First-principles data

tetragonal RuZrSr2O6 in I4/m, tetragonal, uniaxially strained by +2% along [001]
functional: GGA-PBE
magnetic moment: 0.2 Bohr magnetons per atom

hexagonal Mn2SeTe in P-6m2, hexagonal, biaxially strained by -1.6% in the (0001) plane
functional: rev-vdW-DF2
magnetic moment: 0.0 Bohr magnetons per atom

orthorhombic CrSrGe2O7 in Cmcm, orthorhombic
functional: r²SCAN
magnetic moment: 0.2 Bohr magnetons per atom

trigonal Al3CoPt4 in P3m1, trigonal
functional: r²SCAN
magnetic moment: 0.2 Bohr magnetons per atom

orthorhombic Al4RhNi2Co in Imma, orthorhombic
functional: LDA
magnetic moment: 0.0 Bohr magnetons per atom

monoclinic NiCu3Mn2O6 in C2/m, monoclinic
functional: PBE+U
magnetic moment: 0.8 Bohr magnetons per atom

cubic CuMoTi in F-43m, cubic, in the TiMoAl lattice
functional: WC
magnetic moment: 0.9 Bohr magnetons per atom

VWTi2O8 in Pmmm
functional: GGA-PBEsol
magnetic moment: 0.1 Bohr magnetons per atom

Fe3Ni4Hg in Pmmm
functional: WC
magnetic moment: 1.3 Bohr magnetons per atom

tetragonal CoMnSr2O6 in P4/mmm, tetragonal
functional: AM05
magnetic moment: 0.5 Bohr magnetons per atom

Hf2CoNi3Si4 in C222
functional: r²SCAN
magnetic moment: 0.1 Bohr magnetons per atom

orthorhombic NiCo2Rh in Pmm2, orthorhombic
functional: r²SCAN
magnetic moment: 1.4 Bohr magnetons per atom

monoclinic AlFeBi2O6 in C2/m, monoclinic
functional: LDA+U
remark: doubtful
magnetic moment: 0.5 Bohr magnetons per atom

tetragonal AlFe2Mn in I4/mmm, tetragonal
functional: LDA
magnetic moment: 0.0 Bohr magnetons per atom
experiment: AlFe2Mn (L21): saturation moment per atom = 0.395 μB (spontaneous magnetisation at 4.2 or 5 K)

tetragonal Fe2CdO4 in I41/amd, tetragonal
functional: MS2
magnetic moment: 0.0 Bohr magnetons per atom

trigonal CrMgLiF6 in P321, trigonal
functional: r²SCAN
magnetic moment: 0.3 Bohr magnetons per atom

MoSn2S6 in C2/m, -1% uniaxial strain along [100]
functional: optB88-vdW
magnetic moment: 0.1 Bohr magnetons per atom

rhombohedral SnFe6LiGe3 in R3m, rhombohedral, under biaxial strain of -2.4% in the (0001) plane, other dimensions fixed
functional: GGA-PBEsol
remark: doubtful
magnetic moment: 0.8 Bohr magnetons per atom

orthorhombic Ni2AgLiF6 in Cmcm, orthorhombic
functional: PBE+U
magnetic moment: 0.0 Bohr magnetons per atom

rhombohedral SmSr in R-3m, rhombohedral
functional: GGA-PBE
magnetic moment: 3.3 Bohr magnetons per atom

tetragonal MnBaSb2 in I4/mmm, tetragonal, biaxially strained by +3% in the (001) plane
functional: r²SCAN
magnetic moment: 0.0 Bohr magnetons per atom

cubic SnAgCoMn in F-43m, cubic, uniaxially strained by +0.8% along [111]
functional: LDA
magnetic moment: 1.0 Bohr magnetons per atom

Cu5FeSe6 in P3m1
functional: GGA-PBE
magnetic moment: 0.1 Bohr magnetons per atom

bunsenite (NiO), under biaxial strain of +1.5% in the (001) plane, other dimensions fixed
functional: TPSS
remark: not the ground state
magnetic moment: 1.0 Bohr magnetons per atom